Li2CaZrO4 in I-4m2 by HSE06 → computed smallest valence-to-conduction band separation at the same k-point 5.30 eV, mass density 3.66 g/cm³, energy above the convex hull of competing phases 50 meV atom⁻¹
Li2ZnGeO4 (lithium zinc germanate) in Pmn2_1 by HSE06 → computed smallest valence-to-conduction band separation at the same k-point 5.04 eV
RbLaHf2O6 in R3, spin polarization neglected by r²SCAN+rVV10 → computed smallest valence-to-conduction band separation at the same k-point 4.45 eV
Ba2LaTaO6 in Fm-3m by HSE06 → computed smallest valence-to-conduction band separation at the same k-point 4.99 eV, mass density 7.01 g/cm³, energy above the convex hull of competing phases 25 meV atom⁻¹